{"formula": "RuPt4Ni3 intermetallic", "sg": "No. 139", "xc": "hybrid DFT (HSE06)", "remark": "doubtful", "formation enthalpy [eV/atom]": -0.24}
{"formula": "NiCu6Zn intermetallic", "sg": "No. 123", "xc": "SCAN", "remark": "doubtful: it includes the strain energy of another functional's geometry", "formation enthalpy [eV/atom]": -0.02}
{"formula": "NiCu3Se2S2", "sg": "No. 35", "xc": "DFT (PBEsol)", "formation enthalpy [eV/atom]": -0.17}
{"formula": "yttrium nickel boride (YNi2B2)", "sg": "No. 70", "xc": "DFT-LDA", "formation enthalpy [eV/atom]": -0.48}
{"formula": "Hf4O4TeS3", "sg": "No. 107", "xc": "DFT-LDA", "remark": "doubtful: it includes the strain energy of another functional's geometry", "formation enthalpy [eV/atom]": -2.71}
{"formula": "barium platinum bismuth oxide (BaPtBiO6)", "sg": "No. 163", "xc": "DFT (r2SCAN)", "formation enthalpy [eV/atom]": -1.34}
{"formula": "lanthanum nickel arsenide (LaNiAs2)", "sg": "No. 129", "xc": "optB88-vdW", "remark": "doubtful: it includes the strain energy of another functional's geometry", "formation enthalpy [eV/atom]": -0.88}
{"formula": "Ag2SrBaAsSb", "sg": "No. 44", "xc": "optPBE-vdW", "remark": "doubtful: it includes the strain energy of another functional's geometry", "formation enthalpy [eV/atom]": -0.80}
{"formula": "MnCo5Al6 intermetallic", "sg": "No. 65", "xc": "PET-OMat-S (machine-learned potential)", "formation enthalpy [eV/atom]": -0.53}
{"formula": "Mn3Pt5", "sg": "P2/m", "xc": "PET-OMat-S (machine-learned potential)", "formation enthalpy [eV/atom]": -0.39}
{"formula": "HfCe2N2S2", "sg": "No. 139", "xc": "hybrid DFT (HSE06)", "remark": "doubtful: it includes the strain energy of another functional's geometry", "formation enthalpy [eV/atom]": -2.21}
{"formula": "silver gallium selenide (AgGaSe2)", "sg": "No. 39", "xc": "MACE-MPA-0 (machine-learned potential)", "formation enthalpy [eV/atom]": -0.43, "expt.": "AgGaSe2 (I-42d): formation enthalpy = -239.4 kJ/mol (298 K, EMF)"}
{"formula": "Ag2SiTe3", "sg": "No. 9", "xc": "DFT (PBEsol)", "formation enthalpy [eV/atom]": -0.02}
{"formula": "copper silver gallium selenide (CuAgGa2Se4)", "sg": "No. 1", "xc": "MS1", "remark": "doubtful: it includes the strain energy of another functional's geometry", "formation enthalpy [eV/atom]": -0.38}
{"formula": "tin lead silicide (Sn7Pb6Si)", "sg": "No. 160", "xc": "LAK", "remark": "doubtful: it includes the strain energy of another functional's geometry", "formation enthalpy [eV/atom]": 0.16}
{"formula": "Sb2Ga2Se3Te3", "sg": "No. 10", "xc": "PET-OMAD-S (machine-learned potential)", "remark": "doubtful: it includes the strain energy of another functional's geometry", "formation enthalpy [eV/atom]": -0.20}